Simulation summary

We ran transition-state theory on rev-vdW-DF2//r²SCAN+rVV10 on the reaction N-H* + SiBr4 → N-SiBr3* + HBr (first ligand exchange) on β-Si3N4(0001) surface with 6.0 NH2/nm² and 6.0 NH/nm² (1.50 nm² cell) (remark: r2SCAN+rVV10 missed its lab check on barriers) and found that its log10(k/s⁻¹) from the adsorbed state at 300 °C is 9.0 and its log10(k/s⁻¹) from the adsorbed state at 400 °C is 9.4.